Calculated properties

| Compound | Space group | Case | Theory | Remark | Result |
|---|---|---|---|---|---|
| LaNiAu2 | Cmcm | - | GGA-PBEsol | - | N(E) within ~0.2 eV of EF 0.525 states/eV per atom; polycrystalline shear modulus in the Voigt-Reuss-Hill approximation 39.38 GPa; isotropic Young's modulus in the Voigt–Reuss–Hill (VRH) scheme 106.4 GPa; isotropic Poisson ratio (VRH) 0.351; vL (polycrystal) 3.649 km/s; vt (polycrystal) 1.749 km/s |
| ε-InSe | P-6m2, No. 187 | B_Se (site 2 of 2), 1 in 16 | HSE06+D3(BJ) | doubtful: it includes the strain energy of another functional's geometry | energy of substitution 5.20 eV |
| SrRhGa | P4/nmm | (101) surface, 15.0 Å film | DFT-LDA | - | E_vac − EF 3.38 eV |
| Y4InSe3 | I4/mmm, No. 139 | - | PET-MAD-S 1.6 (machine-learned potential) | - | polycrystalline shear modulus in the Voigt-Reuss-Hill approximation 35.15 GPa; isotropic Young's modulus in the Voigt–Reuss–Hill (VRH) scheme 90.79 GPa; C11 165.6 GPa; C12 26.96 GPa; C13 26.32 GPa; C33 162.9 GPa |
| CrB-type ScSi (100) | - | 9.9 Å film | HSE | - | E_vac − EF 4.01 eV |
| HfZrCu3 (001) | Cmcm, No. 63 | 8.4 Å film | GGA-PBEsol | - | E_vac − EF 4.14 eV |
| Mg6W3O14N | Cm, No. 8 | close pair | PBE0 | doubtful: it includes the strain energy of another functional's geometry | E(pair) − E(isolated defects) -2.611 eV |
| ordered Cd0.8Zn0.2S0.8Se0.2 (11-20) | R3m, No. 160 | 6.1 Å film | PET-MAD-S 1.6 (machine-learned potential) | - | surface energy σ 0.49 J m⁻² |
| K2BaTa3O9 | P-3m1, No. 164 | Zr_Ta (site 2 of 2), 1 in 6 | DFT-LDA | doubtful: it includes the strain energy of another functional's geometry | energy of substitution -1.51 eV |
| HfGeO4 (010) | P21212, No. 18 | 10.0 Å film | HSE | - | nearest-neighbor distance averaged over all atoms 1.875 Å; extent of the slab's atomic coordinates along the surface normal 9.062 Å; shortest interatomic distance d_min 1.769 Å |
| ordered CdSe0.25Te0.75 | Amm2, No. 38 | Ga_Cd (next to 4 Te), 25% Ga | r²SCAN | - | lattice constant a 4.671 Å; b lattice parameter 9.085 Å; c-axis length 12.53 Å; average distance from the dopant site to its 4 nearest neighbors 2.739 Å; ΔV/V (per-atom volumes) -1.113 % |
| Ca3Ir2Ga | R-3c, No. 167 | Li_Ga, 1 in 4 | PET-OMAD-S (machine-learned potential) | - | energy of substitution 1.74 eV |